Computed values

Dy₂O₂S (space group P3̄m1), absolute temperature 600 K by r²SCAN → frequency at 50% cumulative lattice thermal conductivity 70 cm⁻¹, frequency at 90% cumulative lattice thermal conductivity 152 cm⁻¹
SrPdVO5 (space group P-1), at 600 K by r²SCAN → frequency at 50% cumulative lattice thermal conductivity 57 cm⁻¹, frequency at 90% cumulative lattice thermal conductivity 371 cm⁻¹
B20 FeGe, absolute temperature 300 K by r²SCAN → frequency at 50% cumulative lattice thermal conductivity 70 cm⁻¹, frequency at 90% cumulative lattice thermal conductivity 148 cm⁻¹
KPt₂S₃ (space group R3̄m), absolute temperature 300 K by r²SCAN → frequency at 50% cumulative lattice thermal conductivity 38 cm⁻¹, frequency at 90% cumulative lattice thermal conductivity 158 cm⁻¹
Ca8PtN4 (space group F-43m), at 300 K by r²SCAN → frequency at 50% cumulative lattice thermal conductivity 88 cm⁻¹, frequency at 90% cumulative lattice thermal conductivity 219 cm⁻¹
Sr₃In₂P₄ (space group Pnnm), absolute temperature 300 K by r²SCAN+rVV10 → frequency at 50% cumulative lattice thermal conductivity 44 cm⁻¹, frequency at 90% cumulative lattice thermal conductivity 111 cm⁻¹
TbCrTeO₆ (space group P3̄1c), absolute temperature 600 K by r²SCAN+U → frequency at 50% cumulative lattice thermal conductivity 73 cm⁻¹, frequency at 90% cumulative lattice thermal conductivity 267 cm⁻¹
SrBiO(AsO₄) (space group P1̄), absolute temperature 300 K by r²SCAN → frequency at 50% cumulative lattice thermal conductivity 39 cm⁻¹, frequency at 90% cumulative lattice thermal conductivity 147 cm⁻¹
V₂Co₂GaSb (space group I4̄2d), absolute temperature 600 K by r²SCAN → frequency at 50% cumulative lattice thermal conductivity 74 cm⁻¹, frequency at 90% cumulative lattice thermal conductivity 162 cm⁻¹
CuAlCr₄S₈ (space group F4̄3m), absolute temperature 600 K by r²SCAN → frequency at 50% cumulative lattice thermal conductivity 47 cm⁻¹, frequency at 90% cumulative lattice thermal conductivity 116 cm⁻¹
BaNb4O6 (space group P4/mmm), at 300 K by r²SCAN → frequency at 50% cumulative lattice thermal conductivity 123 cm⁻¹, frequency at 90% cumulative lattice thermal conductivity 307 cm⁻¹
GaAl₄Sb₅ (space group Imm2), absolute temperature 300 K by r²SCAN+rVV10 → frequency at 50% cumulative lattice thermal conductivity 39 cm⁻¹, frequency at 90% cumulative lattice thermal conductivity 90 cm⁻¹